Computed values

LaYAl2 (P4/mmm), (110) surface, 10.3 Å film
functional: HSE06 hybrid DFT
density of states within about 0.2 eV of the Fermi level: 0.419 states/eV per atom

RuRh₂ (I4/mmm, no. 139)
functional: MS-PBEl
density of states within about 0.2 eV of the Fermi level: 0.919 states/eV per atom
mean Fermi velocity: 5.716 10⁵ m/s

Pt3Cu (P4/mmm), (110) surface, 5.8 Å film
functional: r2SCAN meta-GGA
density of states within about 0.2 eV of the Fermi level: 1.208 states/eV per atom

(112̄0)-oriented ordered InP₀.₂₅As₀.₇₅ surface (R3̄m, no. 166), 9.9 Å film
functional: r2SCAN meta-GGA
density of states within about 0.2 eV of the Fermi level: 0.376 states/eV per atom

(001)-oriented Co₆Cu surface (C2/m, no. 12), 7.3 Å film
functional: DFT (PBEsol)
density of states within about 0.2 eV of the Fermi level: 1.028 states/eV per atom
spin polarisation near the Fermi level: -66.39 %
largest spin moment on one atom: 1.840 μB

ZrV₂Te₆ (C2/m, no. 12), two-dimensional crystal, 1 layer
functional: HSE06+D3(BJ)
remark: doubtful: the cells may differ in a second way, such as a distortion that only some of them made, so their differences needn't come from the stated change
density of states within about 0.2 eV of the Fermi level: 0.251 states/eV per atom
spin polarisation near the Fermi level: 27.45 %
largest spin moment on one atom: 1.956 μB

LaCo2As2 (I4/mmm)
functional: optB86b-vdW
density of states within about 0.2 eV of the Fermi level: 0.551 states/eV per atom
spin polarisation near the Fermi level: -1.63 %
largest spin moment on one atom: 0.785 μB

(112̄0)-oriented Hf₃TiBi₂P₂ surface (P3m1, no. 156), 5.6 Å film
functional: GAM
remark: doubtful
density of states within about 0.2 eV of the Fermi level: 0.408 states/eV per atom

(112̄0)-oriented IrRh₂Pt surface (R3̄m, no. 166), 6.8 Å film
functional: vdW-DF-cx
density of states within about 0.2 eV of the Fermi level: 1.623 states/eV per atom

(100)-oriented Ta₂W₃Si₁₀ surface (C2/m, no. 12), 12.5 Å film
functional: HSE06 hybrid DFT
density of states within about 0.2 eV of the Fermi level: 0.275 states/eV per atom

HfSbSe₄ (C2/m, no. 12)
functional: rVV10
density of states within about 0.2 eV of the Fermi level: 0.458 states/eV per atom
shear modulus (Hill average): 15.80 GPa
Young's modulus (Hill average): 41.20 GPa
Poisson's ratio (Hill average): 0.304

chromium monogermanide (CrGe) (P6/mmm, no. 191), (101̄0) surface, 5.7 Å film
functional: r2SCAN meta-GGA
remark: doubtful
density of states within about 0.2 eV of the Fermi level: 0.636 states/eV per atom
spin polarisation near the Fermi level: -1.61 %
largest spin moment on one atom: 3.211 μB

(110)-oriented VWGeSi₃ surface (P4mm, no. 99), 9.0 Å film
functional: r2SCAN meta-GGA
density of states within about 0.2 eV of the Fermi level: 0.628 states/eV per atom

(001)-oriented IrNiO₄ surface (P2/c, no. 13), 5.0 Å film
functional: DFT-LDA
density of states within about 0.2 eV of the Fermi level: 0.721 states/eV per atom
largest spin moment on one atom: 0.013 μB

Ni5Si (P-62m), (10-10) surface, 14.7 Å film
functional: r2SCAN meta-GGA
density of states within about 0.2 eV of the Fermi level: 1.473 states/eV per atom

(100)-oriented LaRuIrP₂ surface (P4/nmm, no. 129), 6.3 Å film
functional: r2SCAN meta-GGA
density of states within about 0.2 eV of the Fermi level: 0.730 states/eV per atom

(110)-oriented CaIn₂SnBi₂ surface (Pmc2₁, no. 26), 4.2 Å film
functional: DFT (PBEsol)
density of states within about 0.2 eV of the Fermi level: 0.254 states/eV per atom

Ca₂Rh₂Sb (C2/c, no. 15)
functional: r2SCAN meta-GGA
density of states within about 0.2 eV of the Fermi level: 0.293 states/eV per atom

(110)-oriented Hf₅In₃ surface (P4/mmm, no. 123), 6.5 Å film
functional: DFT (PBEsol)
density of states within about 0.2 eV of the Fermi level: 1.226 states/eV per atom

(112̄0)-oriented Zr₂AlC surface (R3̄m, no. 166), 8.2 Å film
functional: r2SCAN meta-GGA
density of states within about 0.2 eV of the Fermi level: 0.674 states/eV per atom

(112̄0)-oriented BaLaAl₂Ge₂ surface (P3̄m1, no. 164), 6.4 Å film
functional: r2SCAN+SOC
density of states within about 0.2 eV of the Fermi level: 0.572 states/eV per atom

LaYBi (P4/nmm, no. 129)
functional: HISS
density of states within about 0.2 eV of the Fermi level: 0.602 states/eV per atom

(010)-oriented Hf₂NiGe₂ surface (C2/m, no. 12), 3.9 Å film
functional: BLYP
density of states within about 0.2 eV of the Fermi level: 0.743 states/eV per atom

TiIr₂Ga (I4/mmm, no. 139)
functional: HSE06 hybrid DFT
density of states within about 0.2 eV of the Fermi level: 0.196 states/eV per atom
mean Fermi velocity: 9.181 10⁵ m/s

Y3Cu4Si2 (C2/m), (110) surface, 7.6 Å film
functional: DFT-LDA
density of states within about 0.2 eV of the Fermi level: 0.626 states/eV per atom

Sc₃MnNi₂ (P4/mmm, no. 123)
functional: HSE06 hybrid DFT
density of states within about 0.2 eV of the Fermi level: 0.482 states/eV per atom
spin polarisation near the Fermi level: 12.73 %
largest spin moment on one atom: 4.258 μB

Pd5NiGeSi2 (Amm2), (010) surface, 11.3 Å film
functional: HSE06 hybrid DFT
density of states within about 0.2 eV of the Fermi level: 0.192 states/eV per atom

(010)-oriented MgZrRh surface (Pnma, no. 62), 9.4 Å film
functional: r2SCAN meta-GGA
density of states within about 0.2 eV of the Fermi level: 0.568 states/eV per atom

La2ScZn (P4mm)
functional: r2SCAN meta-GGA
density of states within about 0.2 eV of the Fermi level: 1.179 states/eV per atom
mean Fermi velocity: 2.918 10⁵ m/s

(0001)-oriented Pd₂Sn₃ surface (P6₃/mmc, no. 194), 6.5 Å film
functional: mBEEF
density of states within about 0.2 eV of the Fermi level: 0.484 states/eV per atom

(001)-oriented Au₃Ga₂Al surface (Pmmn, no. 59), 15.7 Å film
functional: N12
density of states within about 0.2 eV of the Fermi level: 0.300 states/eV per atom

CoAl3 (P63/mmc), (0001) surface, 3.7 Å film
functional: DFT-LDA
density of states within about 0.2 eV of the Fermi level: 0.815 states/eV per atom
spin polarisation near the Fermi level: 51.01 %
largest spin moment on one atom: 0.443 μB